silver nitrate phase II, Cd atom occupying an Ag lattice site | the study of a defect in HSE06 (on r2SCAN+rVV10's structures) | dopant donor level below the CBM (HSE06): 0.81 eV | acceptor transition level of the defect above the valence band maximum (HSE06): 3.07 eV | ionisation energy of the defect's deepest level with respect to the nearer band edge (HSE06): 0.81 eV
AlCaLiN₂ (space group P1̄, triclinic), (001)-oriented surface | r²SCAN | surface energy: 1.57 J m-2
CsInSe2 (space group C2/c) | r2SCAN+rVV10 | ΔEf: -1.16 eV atom⁻¹
SnTa₁₅GeC₁₄ (space group P2₁/m, monoclinic) | r²SCAN | calculated density: 13.69 g/cc | decomposition energy (negative if stable): 40 meV/atom | atomization energy per atom: 8.13 eV atom⁻¹ | electronic DOS g(EF): 0.32 per eV per atom
Ir₃LaB (space group P6̄m2, hexagonal) | GGA-PBEsol | volume: 15.2 A^3/atom
RbAl6O2N5 (space group P-4m2), (001) surface | r2SCAN+rVV10 | valence band maximum below the vacuum level: 0.89 eV
HfMgLaSrO₅F (space group P2₁, monoclinic), (112̄)-oriented surface | r²SCAN | surface energy: 1.20 J m-2
Pt₁₂FeMg₃ (space group P4/mmm, tetragonal) | r²SCAN | volume: 15.0 A^3/atom
MnCuS₂ (space group Cm, monoclinic) | the study of a magnetic slab (r2SCAN) | m_surf − m_bulk for the most magnetic element: -0.07 Bohr magnetons
Ge₂Ta₉S₆ (space group P6̄2m, hexagonal) | r²SCAN | volume: 18.1 A^3/atom
Hg₂Mg₂Ag₃Tl₅Na₂S₁₄ (space group C222, orthorhombic) | r²SCAN | volume: 25.8 A^3/atom
FeTiSb (space group P4₂/mmc, tetragonal) | r²SCAN | ΔEf: -0.27 eV atom⁻¹